compound & space group & case & theory & remark & result \\
\hline
β-Si$_3$N$_4$ & - & Al–Si complex (Al$_\text{Si}$–Si$_\text{N}$), defect charge +2, at the N position coordinated by 3 silicon atoms at 1.73 Å & r²SCAN & - & avg. Bader charge (2 N sites, 3.0 Å from defect center) -2.33 e; q$_{Bader}$(Si) for one atom 3.1 Å from the defect center (lower of 2 distinct values at this distance) 2.57 e; partial charge q from Bader analysis of one Si atom 3.1 Å away from the defect center, the higher in signed value of 2 types there 3.09 e; q$_{Bader}$(Si) for one atom 3.2 Å from the defect center (lower of 2 distinct values at this distance) 2.83 e; partial charge q from Bader analysis of one Si atom 3.2 Å away from the defect center, the higher in signed value of 2 types there 3.07 e; Si Bader charge (one atom, 3.3 Å from the defect center) 3.08 e \\
(2×2)-O_hcp/Ru(0001) at θ_O = 0.25 & - & N atom (bonded to H and 2 C) of intact adsorbed imidazole, areal coverage of 0.99 per square nanometer & r2SCAN on r2SCAN+rVV10 geometries & the hole is probably overscreened in this small cell & q$_{Bader}$(N) with the core hole (hole charge included) -1.26 e; number of electrons gained by the adsorbate on core-hole formation from Bader analysis, which overestimates the charge transfer 0.60 \\
dried amorphous SiO2, with strained, exposed Si and 1.4 free OH per nm² & - & N atom (in C4H10N; bonded to 2 C, and to Si of the surface) of reacted SiH2(NEt2)2 (split into C4H12NSi (on O) and C4H10N (on Si)), coverage 0.69 per nm² & r2SCAN on r2SCAN+rVV10 geometries & one small patch, and a learned potential made the glass; the surface is metastable, as it has a lower form; other products may be lower & Bader charge on N in the ground state -1.60 e; q$_{Bader}$(N) with the core hole (hole charge included) -1.35 e; number of electrons gained by the adsorbate on core-hole formation from Bader analysis, which overestimates the charge transfer 0.17 \\
wurtzite AlN & P63mc & N on Al's site, charge 0, atom: N with 3 Al at 1.80 to 1.81 Å, 3.1 Å from the defect & r²SCAN & - & ground-state Bader charge of N -2.31 e; defect-induced change in the Bader charge on nitrogen 0.09 e \\
α-GaN & - & As substituting for Ga, q = 0 & r²SCAN & - & avg. Bader charge (3 N sites, 1.9 Å from defect center) -1.53 e; N Bader charge (one atom, 2.7 Å from the defect center) -1.61 e; avg. Bader charge (6 Ga sites, 3.2 Å from defect center) 1.61 e; avg. Bader charge (5 Ga sites, 3.3 Å from defect center) 1.61 e; Ga Bader charge (one atom, 4.9 Å from the defect center) 1.67 e; avg. Bader charge (3 N sites, 5.0 Å from defect center) -1.62 e \\
α-Al2O3 & R-3c & N on O's site next to a vacancy of O, charge -1, atom: N with 4 Al at 1.82 to 1.88 Å, part of the defect & r²SCAN & - & ground-state Bader charge of N -2.37 e \\
Si & Fd$\bar{3}$m & substitutional N on the Si site at the (111) extrinsic stacking fault, q = +1 & r2SCAN (VASP) & - & net atomic charge of N from Bader analysis, site nearest the fault plane -2.1 e; distance from N on the site closest to the fault plane to its nearest Si neighbor 2.021 Å; distance of the N atom from its nominal position when occupying the site nearest the fault plane 0.00 Å; nitrogen Bader net charge away from the fault (bulk-like site) -2.1 e; distance from N to its nearest Si neighbor in the bulk-like region far from the fault 2.022 Å; N off-site displacement (far from the fault plane) 0.00 Å \\
TiN(100) (clean surface) & - & N atom (bonded to 2 H, and to Ti of the surface) of intact adsorbed NH2, areal coverage of 0.86 per square nanometer & r2SCAN on r2SCAN+rVV10 geometries & the hole is probably overscreened in this small cell & q$_{Bader}$(N) with the core hole (hole charge included) -1.35 e; number of electrons gained by the adsorbate on core-hole formation from Bader analysis, which overestimates the charge transfer 0.46 \\